1. a-InGaZnO4 (cooling rate 3 K/ps), 96 O atoms, quenched, defect-free, sample ID 8: r2SCAN with semicore states (remark: such values missed their lab check; a learned potential made the glass) mean size of the quadrupole coupling C_Q of ¹⁷O (over all) 3.33 MHz, mean size of the quadrupole coupling C_Q of ¹⁷O (over the 37 bonded to 3 metals) 4.53 MHz, mean size of the quadrupole coupling C_Q of ¹⁷O (over the 58 bonded to 4 metals) 2.55 MHz
2. amorphous mixed oxide of indium, gallium and zinc in the atomic proportions 4:2:3, 96 O atoms, quenched, defect-free, sample ID 4: HSE06 on r2SCAN geometries (remark: such values missed their lab check; a learned potential made the glass) mean size of the quadrupole coupling C_Q of ¹⁷O (over all) 3.47 MHz, mean size of the quadrupole coupling C_Q of ¹⁷O (over the 35 bonded to 3 metals) 4.88 MHz, mean size of the quadrupole coupling C_Q of ¹⁷O (over the 59 bonded to 4 metals) 2.58 MHz
3. amorphous mixed oxide of indium, gallium and zinc in the atomic proportions 5:1:3, 96 O atoms, quenched, defect-free, sample ID 3: LAK on r2SCAN geometries (remark: such values missed their lab check; a learned potential made the glass) mean size of the quadrupole coupling C_Q of ¹⁷O (over all) 2.72 MHz, mean size of the quadrupole coupling C_Q of ¹⁷O (over the 31 bonded to 3 metals) 3.97 MHz, mean size of the quadrupole coupling C_Q of ¹⁷O (over the 65 bonded to 4 metals) 2.13 MHz
4. amorphous In-Ga-Zn oxide (In:Ga:Zn = 2:2:1), 98 O atoms, defect-free, quenched sample 7: DFT (r2SCAN) (remark: such values missed their lab check; a learned potential made the glass) mean size of the quadrupole coupling C_Q of ¹⁷O (over all) 3.81 MHz, mean size of the quadrupole coupling C_Q of ¹⁷O (over the 55 bonded to 3 metals) 4.76 MHz, mean size of the quadrupole coupling C_Q of ¹⁷O (over the 43 bonded to 4 metals) 2.60 MHz